compound, space group, system, method, result
LiAgZn6, "Pmm2, orthorhombic", -, r²SCAN, E_f -0.10 eV per atom
V5Se4S4, "C2/m, monoclinic", -, r²SCAN+rVV10, ρ 4.85 g/cm3; E_hull (compound itself excluded from the hull) 6 meV/atom; E_coh 4.78 eV per atom
Ti3GeO8, "C222, orthorhombic", -, r²SCAN, Debye-averaged speed of sound 4.46 km/s; fastest elastic wave speed in any crystal direction 9.25 km/s; minimum sound velocity over all directions 3.64 km/s; acoustic impedance Z (polycrystal) 35.3 MRayl; minimum lattice thermal conductivity at 300 K (Cahill model) 1.35 W/m·K
ordered In0.75Al0.25N, "Cm, monoclinic", -, HSE, volume 14.1 Å³/atom
LiCu5B12O24, "I-4, tetragonal", -, r²SCAN, K0 177 GPa
Ca3SnTe4, "R-3m, rhombohedral", neutral vacant tin site, r²SCAN, change in net magnetic moment per vacancy 0.00 Bohr magnetons
Ta5W3, "P4/mmm, tetragonal", (001) surface, r²SCAN+rVV10, surface energy σ 3.20 J/m^2
ZrSeS, "P21/m, monoclinic", -, r²SCAN+rVV10, shear modulus 24 GPa; elastic modulus (E) 58 GPa